Calculated properties

tetragonal MgGa2SiN4 (No. 121) by r2SCAN meta-GGA → fixed-lattice el-ph contribution to dE_g/dT at 300 K -0.41 meV/K, constant-volume zero-point band-gap renormalisation -289 meV, electron-phonon renormalization of the band gap at 300 K (fixed lattice) -350 meV
Ag2ZnSiSe4 (I-4) by r2SCAN meta-GGA → slope of Eg(T) at 300 K from lattice expansion alone -0.05 meV/K, zero-point lattice expansion (ZPLE) contribution to the band gap ZPR -13 meV, ΔEg(300 K) from thermal expansion (incl. zero-point) -21 meV
monoclinic Ba2GeSe4 (No. 11) by r2SCAN meta-GGA → fixed-lattice el-ph contribution to dE_g/dT at 300 K -0.83 meV/K, constant-volume zero-point band-gap renormalisation -150 meV, electron-phonon renormalization of the band gap at 300 K (fixed lattice) -335 meV
trigonal strontium zinc arsenide SrZn2As2 (No. 164) by r2SCAN meta-GGA → slope of Eg(T) at 300 K from lattice expansion alone -0.13 meV/K, zero-point lattice expansion (ZPLE) contribution to the band gap ZPR -16 meV, ΔEg(300 K) from thermal expansion (incl. zero-point) -43 meV
orthorhombic calcium aluminum antimonide Ca5Al2Sb6 (No. 55) by r2SCAN meta-GGA → slope of Eg(T) at 300 K from lattice expansion alone 0.03 meV/K, zero-point lattice expansion (ZPLE) contribution to the band gap ZPR 5 meV, ΔEg(300 K) from thermal expansion (incl. zero-point) 13 meV
zinc-blende cadmium telluride (No. 216) by r2SCAN meta-GGA → fixed-lattice el-ph contribution to dE_g/dT at 300 K -0.33 meV/K, constant-volume zero-point band-gap renormalisation -34 meV, electron-phonon renormalization of the band gap at 300 K (fixed lattice) -118 meV
hexagonal lithium peroxide (No. 194) by r2SCAN meta-GGA → fixed-lattice el-ph contribution to dE_g/dT at 300 K -0.84 meV/K, constant-volume zero-point band-gap renormalisation -1059 meV, electron-phonon renormalization of the band gap at 300 K (fixed lattice) -1149 meV
cubic ordered ZnTe0.25Se0.75 (No. 215) by r2SCAN meta-GGA → slope of Eg(T) at T = 300 K -0.38 meV/K, zero-point renormalisation (ZPR) of Eg -65 meV, Eg(300 K) − Eg(static lattice) -146 meV, Eg(300 K) − Eg(0 K) -81 meV, average high-frequency dielectric constant ε∞ 6.80
sodalite-type Cd4Al6O12Te by r2SCAN meta-GGA → slope of Eg(T) at 300 K from lattice expansion alone -0.02 meV/K, zero-point lattice expansion (ZPLE) contribution to the band gap ZPR -33 meV, ΔEg(300 K) from thermal expansion (incl. zero-point) -31 meV
orthorhombic barium germanate by r2SCAN meta-GGA → fixed-lattice el-ph contribution to dE_g/dT at 300 K -1.44 meV/K, constant-volume zero-point band-gap renormalisation -561 meV, electron-phonon renormalization of the band gap at 300 K (fixed lattice) -843 meV
orthorhombic AIS (AgInS2) (No. 33) by r2SCAN meta-GGA → slope of Eg(T) at T = 300 K -0.19 meV/K, zero-point renormalisation (ZPR) of Eg -80 meV, Eg(300 K) − Eg(static lattice) -105 meV, Eg(300 K) − Eg(0 K) -25 meV, average high-frequency dielectric constant ε∞ 6.40
rhombohedral rubidium sodium samarium iodide RbNa2SmI6 (No. 146) by r2SCAN meta-GGA (remark: 4f levels left out) → fixed-lattice el-ph contribution to dE_g/dT at 300 K -1.65 meV/K, constant-volume zero-point band-gap renormalisation -285 meV, electron-phonon renormalization of the band gap at 300 K (fixed lattice) -679 meV
CuAu-ordered InGaP2 (P-4m2) by r2SCAN meta-GGA → slope of Eg(T) at T = 300 K -0.38 meV/K, zero-point renormalisation (ZPR) of Eg -79 meV, Eg(300 K) − Eg(static lattice) -151 meV, Eg(300 K) − Eg(0 K) -72 meV, average high-frequency dielectric constant ε∞ 9.70
wurtzite ZnO (P63mc) by r2SCAN meta-GGA → slope of Eg(T) at T = 300 K -0.40 meV/K, zero-point renormalisation (ZPR) of Eg -228 meV, Eg(300 K) − Eg(static lattice) -300 meV, Eg(300 K) − Eg(0 K) -72 meV, average high-frequency dielectric constant ε∞ 4.40 [expt.: electronic permittivity 3.7 (optical frequencies)]
tetragonal ordered Cd0.75Zn0.25Te (No. 121) by r2SCAN meta-GGA → fixed-lattice el-ph contribution to dE_g/dT at 300 K -0.28 meV/K, constant-volume zero-point band-gap renormalisation -34 meV, electron-phonon renormalization of the band gap at 300 K (fixed lattice) -101 meV
YAP (yttrium orthoaluminate) by r2SCAN meta-GGA → fixed-lattice el-ph contribution to dE_g/dT at 300 K -0.71 meV/K, constant-volume zero-point band-gap renormalisation -600 meV, electron-phonon renormalization of the band gap at 300 K (fixed lattice) -705 meV
monoclinic ordered Sc0.25Ga0.75N (No. 8) by r2SCAN meta-GGA → slope of Eg(T) at 300 K from lattice expansion alone -0.08 meV/K, zero-point lattice expansion (ZPLE) contribution to the band gap ZPR -48 meV, ΔEg(300 K) from thermal expansion (incl. zero-point) -58 meV
chalcopyrite MgSiP2 (I-42d) by r2SCAN meta-GGA → fixed-lattice el-ph contribution to dE_g/dT at 300 K -0.29 meV/K, constant-volume zero-point band-gap renormalisation -83 meV, electron-phonon renormalization of the band gap at 300 K (fixed lattice) -136 meV
triclinic Ba3Ge2B6O16 (No. 2) by r2SCAN meta-GGA → fixed-lattice el-ph contribution to dE_g/dT at 300 K -1.32 meV/K, constant-volume zero-point band-gap renormalisation -827 meV, electron-phonon renormalization of the band gap at 300 K (fixed lattice) -1083 meV
monoclinic cesium gold selenide CsAuSe3 (No. 15) by r2SCAN meta-GGA → fixed-lattice el-ph contribution to dE_g/dT at 300 K -0.59 meV/K, constant-volume zero-point band-gap renormalisation -66 meV, electron-phonon renormalization of the band gap at 300 K (fixed lattice) -208 meV
hexagonal perovskite Ba5Nb4O15 by r2SCAN meta-GGA → fixed-lattice el-ph contribution to dE_g/dT at 300 K -0.48 meV/K, constant-volume zero-point band-gap renormalisation -522 meV, electron-phonon renormalization of the band gap at 300 K (fixed lattice) -589 meV
orthorhombic ordered Mg0.5Zn0.5O (No. 26) by r2SCAN meta-GGA → fixed-lattice el-ph contribution to dE_g/dT at 300 K -0.48 meV/K, constant-volume zero-point band-gap renormalisation -371 meV, electron-phonon renormalization of the band gap at 300 K (fixed lattice) -453 meV
cubic ordered Cd0.75Zn0.25S (No. 215) by r2SCAN meta-GGA → slope of Eg(T) at 300 K from lattice expansion alone -0.04 meV/K, zero-point lattice expansion (ZPLE) contribution to the band gap ZPR -13 meV, ΔEg(300 K) from thermal expansion (incl. zero-point) -17 meV
monoclinic Sc2GeTe4 (No. 12) by r2SCAN meta-GGA → slope of Eg(T) at T = 300 K 0.00 meV/K, zero-point renormalisation (ZPR) of Eg -29 meV, Eg(300 K) − Eg(static lattice) -23 meV, Eg(300 K) − Eg(0 K) 6 meV, average high-frequency dielectric constant ε∞ 15.20
GaAlP2 (R3m) by r2SCAN meta-GGA → fixed-lattice el-ph contribution to dE_g/dT at 300 K -0.34 meV/K, constant-volume zero-point band-gap renormalisation -83 meV, electron-phonon renormalization of the band gap at 300 K (fixed lattice) -149 meV
monoclinic CA2 (CaAl4O7) (No. 15) by r2SCAN meta-GGA → slope of Eg(T) at 300 K from lattice expansion alone -0.04 meV/K, zero-point lattice expansion (ZPLE) contribution to the band gap ZPR -51 meV, ΔEg(300 K) from thermal expansion (incl. zero-point) -55 meV
Mg2SeS (R-3m) by r2SCAN meta-GGA → fixed-lattice el-ph contribution to dE_g/dT at 300 K -0.40 meV/K, constant-volume zero-point band-gap renormalisation -166 meV, electron-phonon renormalization of the band gap at 300 K (fixed lattice) -232 meV
orthorhombic mercury phosphide HgP2 (No. 33) by r2SCAN meta-GGA → slope of Eg(T) at T = 300 K -0.69 meV/K, zero-point renormalisation (ZPR) of Eg -104 meV, Eg(300 K) − Eg(static lattice) -251 meV, Eg(300 K) − Eg(0 K) -147 meV, average high-frequency dielectric constant ε∞ 11.70
rhombohedral ordered Ga0.25Al1.75O3 (No. 148) by r2SCAN meta-GGA → fixed-lattice el-ph contribution to dE_g/dT at 300 K -0.57 meV/K, constant-volume zero-point band-gap renormalisation -709 meV, electron-phonon renormalization of the band gap at 300 K (fixed lattice) -780 meV
tetragonal yttrium oxyfluoride by r2SCAN meta-GGA → slope of Eg(T) at T = 300 K -1.27 meV/K, zero-point renormalisation (ZPR) of Eg -632 meV, Eg(300 K) − Eg(static lattice) -844 meV, Eg(300 K) − Eg(0 K) -212 meV, average high-frequency dielectric constant ε∞ 3.20
tetragonal Cu2AlBS4 (No. 82) by r2SCAN meta-GGA → slope of Eg(T) at 300 K from lattice expansion alone 0.12 meV/K, zero-point lattice expansion (ZPLE) contribution to the band gap ZPR 24 meV, ΔEg(300 K) from thermal expansion (incl. zero-point) 47 meV
GaAl3P4 (P-43m) by r2SCAN meta-GGA → slope of Eg(T) at T = 300 K -0.32 meV/K, zero-point renormalisation (ZPR) of Eg -86 meV, Eg(300 K) − Eg(static lattice) -144 meV, Eg(300 K) − Eg(0 K) -58 meV, average high-frequency dielectric constant ε∞ 7.80